We ran r2SCAN with HSE06 band edges on a S substitutional on F in rhombohedral F<sub>6</sub>PdZn in #148 (at the allowed chemical potentials that minimize its formation energy) and found that its formation energy (E<sub>F</sub> = E<sub>g</sub>/2) is 6.30 eV.
We ran r2SCAN+rVV10 with HSE06 band edges on an O substitutional on P in rock-salt lanthanum phosphide (at the allowed chemical potentials that minimize its formation energy) and found that its formation energy (E<sub>F</sub> = E<sub>g</sub>/2) is 0.02 eV.
We ran r2SCAN with HSE06 band edges on a F substitutional on O in tetragonal O<sub>6</sub>Sc<sub>2</sub>Sr<sub>3</sub> in #139 (at (0, 0.5, 0.08), Wyckoff 8g, synthesis conditions most conducive to this defect) (remark: further charges may be stable) and found that its formation energy (E<sub>F</sub> = E<sub>g</sub>/2) is -1.12 eV.
We ran r2SCAN+rVV10 with HSE06 band edges on a F substitutional on Se in tetragonal ordered Mg<sub>0.5</sub>Hg<sub>0.25</sub>Cd<sub>0.25</sub>Se in #121 (at the allowed chemical potentials that minimize its formation energy) and found that its formation energy (E<sub>F</sub> = E<sub>g</sub>/2) is 1.23 eV.
When a Zr substitutional on Sc in cubic Ga<sub>5</sub>O<sub>12</sub>Sc<sub>3</sub> in #230 (at the allowed chemical potentials that minimize its formation energy) is calculated with r2SCAN with HSE06 band edges (remark: further charges may be stable), the formation energy (E<sub>F</sub> = E<sub>g</sub>/2) is -0.63 eV.
We ran r2SCAN+rVV10 with HSE06 band edges on a C substitutional on N in tetragonal thorium nitride iodide in #129 (at the allowed chemical potentials that minimize its formation energy) (remark: further charges may be stable) and found that its formation energy (E<sub>F</sub> = E<sub>g</sub>/2) is 0.98 eV.
When a H monovacancy in rhombohedral CsH<sub>2</sub>PtRb in #160 (Wyckoff 3a (0, 0, 0.83), at the chemical potential limit that most favors the defect) is calculated with r2SCAN+rVV10 with HSE06 band edges, the formation energy (E<sub>F</sub> = E<sub>g</sub>/2) is 0.83 eV.
We ran r2SCAN+rVV10 with HSE06 band edges on a B substitutional on Ge in tetragonal Ga<sub>4</sub>GeSb<sub>2</sub>Te in #121 (at the allowed chemical potentials that minimize its formation energy) and found that its formation energy (E<sub>F</sub> = E<sub>g</sub>/2) is 0.88 eV.
When a Ti monovacancy in rhombohedral Nb<sub>3</sub>O<sub>6</sub>Ti in #148 (at the allowed chemical potentials that minimize its formation energy) is calculated with r2SCAN with HSE06 band edges, the formation energy (E<sub>F</sub> = E<sub>g</sub>/2) is 4.05 eV.
When a Si substitutional on Sb in kyawthuite (bismuth antimonate) in #15 (at the allowed chemical potentials that minimize its formation energy) is calculated with r2SCAN with HSE06 band edges, the formation energy (E<sub>F</sub> = E<sub>g</sub>/2) is 2.42 eV.
We ran r2SCAN with HSE06 band edges on the H interstitial in trigonal BaF<sub>6</sub>GaIn in #156 (at the allowed chemical potentials that minimize its formation energy) and found that its formation energy (E<sub>F</sub> = E<sub>g</sub>/2) is 2.08 eV.
We ran r2SCAN with HSE06 band edges on Ge on P's site in beta-RuP4 in P-1 (site 2i at 0.21 0.7 0.88, in the growth that favours it most) and found that its formation energy (E<sub>F</sub> = E<sub>g</sub>/2) is 0.88 eV.